{"formula": "amorphous SiO2 slab bearing 4.1 OH per square nanometer of surface", "case": "band of the Si-O stretch of OH bonded to Si (the lower in wavenumber of 2 such; 2 modes per cell) at the reacting site after the step O-H* + SiMe3(OMe) → O-SiMe2(OMe)* + CH4, 1.5 nm² supercell", "xc": "r2SCAN+rVV10", "remark": "not checked against measurements; one small patch, and a learned potential made the glass; the product may have lower forms", "IR band intensity per simulation cell (electric field along the surface normal) [km/mol]": 26}